Simulation summary

When the Te_I defect (3-fold site) in I2Sr [Pbca, No. 61] (1/16 substitution) is calculated with r²SCAN (remark: doubtful: two programs disagree under PBEsol), the largest spin moment on one atom is 0.692 μB.
We ran r²SCAN on F6FeY(001) [Fm-3m, No. 225] (4.1 Å thin film) and found that its largest spin moment on one atom is 4.052 μB.